Computed values

At the r2SCAN-D4/SMD//B3LYP-D4 with no outer waters level, the formation of [Ga(NH₃)₃(H₂O)₃]³⁺ from [Ga(NH₃)₂(H₂O)₄]³⁺ and NH₃ in water with loss of H₂O (remark: the same calculation in ωB97M-V/SMD missed its lab check; the method's mean absolute error on like measurements is 8.8 log units) shows a log10 of the complex formation constant at 25 °C of 6.2.
At the DLPNO-CCSD(T)/CBS//B3LYP-D4 plus ωB97M-V/SMD solvation with no outer waters level, the aqueous equilibrium [CoF(H2O)5]²⁺ + F⁻ ⇌ [CoF2(H2O)4]⁺ + H2O (remark: the same calculation in ωB97M-V/SMD missed its lab check; the method's mean absolute error on like measurements is 9.5 log units) shows a log10 of the complex formation constant at 25 °C of 20.3.
At the ωB97M-V/SMD//B3LYP-D4 with 12 explicit outer waters level, the ligand substitution [Pd(H₂O)₄]²⁺ + C₆H₄N₃⁻ ⇄ [Pd(C₆H₄N₃)(H₂O)₃]⁺ + H₂O in aqueous medium (ligand, in any protonation state: benzotriazole) (remark: this method missed its lab check; the method's mean absolute error on like measurements is 1.8 log units; a structure keeps a stray imaginary mode) shows a log10 of the complex formation constant at 25 °C of 11.8 and a standard Gibbs energy of reaction (Δ_rG°) at 25 °C of -67.4 kJ/mol.
According to ωB97M-V/SMD//B3LYP-D4 with 12 explicit outer waters, NH₃ binding to [Co(NH₃)₃(H₂O)₃]²⁺ in water (giving [Co(NH₃)₄(H₂O)₂]²⁺ + H₂O) (remark: this method missed its lab check; the method's mean absolute error on like measurements is 1.8 log units) has a log10 of the complex formation constant at 25 °C of 2.5 and a standard Gibbs energy of reaction (Δ_rG°) at 25 °C of -14.3 kJ/mol.